{"compound": "substitutional W on the Ga site plus added H near the a-SiO2/a-InGaZnO4 heterointerface (interface model 2)", "system": "at a depth of 1.8 Å in amorphous InGaZnO4 from interface 1", "method": "DFT-r2SCAN", "remark": "one site in one model; one charge is only metastable; the glass itself may hold the carrier; the passivant doesn't stay bonded at the defect; includes a wider rearrangement of the stack; not checked against measurements", "ε(+1/0) − E_VBM, a-InGaZnO4 [eV]": 2.44}